Computed values

crystal	symmetry	functional	remark	result
Rb4ClBr3	Pm-3m	vdW-DF2	-	C44 3.97 GPa; Poisson's ratio (Voigt–Reuss–Hill average) 0.288; longitudinal wave velocity of the polycrystalline aggregate 2.853 km s⁻¹; polycrystalline shear wave velocity 1.557 km s⁻¹; θ_D^el 149.3 K
Al8RhTi2	P4/mmm, #123	SevenNet-0 (machine-learned potential)	-	C44 23.42 GPa; Poisson's ratio (Voigt–Reuss–Hill average) 0.406; longitudinal wave velocity of the polycrystalline aggregate 5.869 km s⁻¹; polycrystalline shear wave velocity 2.332 km s⁻¹; θ_D^el 311.8 K
Sr2HfSe4	I4/mmm	MACE-MPA-0 (machine-learned potential)	-	C44 15.97 GPa; Poisson's ratio (Voigt–Reuss–Hill average) 0.320; longitudinal wave velocity of the polycrystalline aggregate 3.895 km s⁻¹; polycrystalline shear wave velocity 2.004 km s⁻¹; θ_D^el 215.9 K
NiCaSi2	R3m, #160	SevenNet-0 (machine-learned potential)	-	C44 28.27 GPa; Poisson's ratio (Voigt–Reuss–Hill average) 0.336; longitudinal wave velocity of the polycrystalline aggregate 5.457 km s⁻¹; polycrystalline shear wave velocity 2.712 km s⁻¹; θ_D^el 346.9 K
ZnHg3CdS5	R3m, #160	PET-OMat-S (machine-learned potential)	-	C44 16.29 GPa; Poisson's ratio (Voigt–Reuss–Hill average) 0.347; longitudinal wave velocity of the polycrystalline aggregate 3.534 km s⁻¹; polycrystalline shear wave velocity 1.711 km s⁻¹; θ_D^el 194.7 K
Ga2Ir2YMg	P-3m1, #164	PET-OMat-S (machine-learned potential)	-	C44 43.05 GPa; Poisson's ratio (Voigt–Reuss–Hill average) 0.313; longitudinal wave velocity of the polycrystalline aggregate 4.102 km s⁻¹; polycrystalline shear wave velocity 2.139 km s⁻¹; θ_D^el 272.2 K
CuTi4Sc	P4/mmm, #123	PET-MAD-S 1.6 (machine-learned potential)	doubtful: it relaxed to a cell whose proportions differ from the given one's by over 8%	C44 61.76 GPa; Poisson's ratio (Voigt–Reuss–Hill average) 0.325; longitudinal wave velocity of the polycrystalline aggregate 5.359 km s⁻¹; polycrystalline shear wave velocity 2.728 km s⁻¹; θ_D^el 350.9 K
B2Al3P3Sb2	R3m, #160	PET-OMAD-S (machine-learned potential)	-	C44 37.83 GPa; Poisson's ratio (Voigt–Reuss–Hill average) 0.294; empirically estimated Vickers hardness 5.867 GPa; longitudinal wave velocity of the polycrystalline aggregate 5.958 km s⁻¹; polycrystalline shear wave velocity 3.216 km s⁻¹; θ_D^el 397.7 K
In2AgSbTe2	I-4m2, #119	PBEsol	-	C44 21.47 GPa; Poisson's ratio (Voigt–Reuss–Hill average) 0.337; longitudinal wave velocity of the polycrystalline aggregate 3.322 km s⁻¹; polycrystalline shear wave velocity 1.648 km s⁻¹; θ_D^el 170.6 K
PtK2Cl4	P4/mmm, #123	PET-OMAD-S (machine-learned potential)	-	C44 8.09 GPa; Poisson's ratio (Voigt–Reuss–Hill average) 0.237; longitudinal wave velocity of the polycrystalline aggregate 2.702 km s⁻¹; polycrystalline shear wave velocity 1.587 km s⁻¹; θ_D^el 171.4 K
AgRbCs4O2Te	P4/mmm, #123	GAM	-	C44 4.67 GPa; ω_max(Γ) of the simulation cell 442.4 cm^-1; alloy formation enthalpy from the P4/mmm parent compounds Cs5AgO2Te and Rb5AgO2Te 6.140 meV per atom; Poisson's ratio (Voigt–Reuss–Hill average) 0.323; longitudinal wave velocity of the polycrystalline aggregate 2.505 km s⁻¹; polycrystalline shear wave velocity 1.281 km s⁻¹
Zn2AgAu3	P4/mmm, #123	MACE-MPA-0 (machine-learned potential)	-	C44 43.02 GPa; Poisson's ratio (Voigt–Reuss–Hill average) 0.427